Simulation summary

According to MACE-MPA-0 (machine-learned potential), tetragonal Pb2TiTaO6 [P4/mmm] has a bulk modulus B_0 of 158 GPa. According to r²SCAN, Ba2Ag4InSn3 [P-4m2] has a bulk modulus B_0 of 53 GPa. According to PET-MAD-S 1.6 (machine-learned potential), monoclinic PdAuAl2 [C2/m] has a bulk modulus B_0 of 108 GPa. According to PET-OMat-S (machine-learned potential), La2Li3AlPb4 [P-4m2] has a bulk modulus B_0 of 43 GPa. At the PBEsol level, orthorhombic RuPd4NiSi3 [Amm2] shows a bulk modulus B_0 of 207 GPa. According to PET-OMat-S (machine-learned potential), orthorhombic Cd3Be2Se5 [Imm2] has a bulk modulus B_0 of 54 GPa. At the PBEsol level, monoclinic YCuSe2 [C2/m] shows a bulk modulus B_0 of 58 GPa. At the MACE-MPA-0 (machine-learned potential) level, monoclinic GdRuGe2 [P2_1/m] shows a bulk modulus B_0 of 106 GPa. According to GAM, cubic TiP (titanium monophosphide) [Fm-3m] has a bulk modulus B_0 of 131 GPa. According to HSE06, trigonal Ga3Al3P4As2 [P3m1] has a bulk modulus B_0 of 84 GPa. At the MACE-MPA-0 (machine-learned potential) level, tetragonal Ta3Ni4 [I4/mmm] shows a bulk modulus B_0 of 171 GPa. At the MACE-MPA-0 (machine-learned potential) level, monoclinic ordered Sr0.5Ca0.5S2 [C2/m] shows a bulk modulus B_0 of 40 GPa. According to HSE06+D3(BJ), monoclinic AsSeF [P2_1] has a bulk modulus B_0 of 18 GPa. According to rVV10, C4H6Se4 [P21/c] (remark: doubtful: the cells may differ in a second way, such as a distortion that only some of them made, so their differences needn't come from the stated change) has a bulk modulus B_0 of 19 GPa. According to rev-vdW-DF2, monoclinic BiSeI (bismuth selenide iodide) [P2_1/m] has a bulk modulus B_0 of 17 GPa. At the PET-OMat-S (machine-learned potential) level, trigonal Nb3WAl2B2 [P3m1] shows a bulk modulus B_0 of 158 GPa. At the PBEsol level, tetragonal Ca7Bi3O2 [I4/mmm] shows a bulk modulus B_0 of 44 GPa. According to MACE-MPA-0 (machine-learned potential), orthorhombic SrYMg4Pd2 [Amm2] has a bulk modulus B_0 of 49 GPa. According to r²SCAN, trigonal PbBi2O6 [P-31m] (using the CaBi2O6 cell parameters) has a bulk modulus B_0 of 122 GPa. According to rev-vdW-DF2, Hf2PtTe6 [R-3] has a bulk modulus B_0 of 25 GPa. According to MACE-MPA-0 (machine-learned potential), trigonal ZrHfGaC [P3m1] has a bulk modulus B_0 of 121 GPa. At the PBEsol level, TiPtNi2Ge2 [P4mm] shows a bulk modulus B_0 of 182 GPa. According to SevenNet-0 (machine-learned potential), rhombohedral Mn2Fe2Co3 [R3m] has a bulk modulus B_0 of 283 GPa. According to rVV10, cubic NpP (neptunium phosphide) [Pm-3m] has a bulk modulus B_0 of 97 GPa.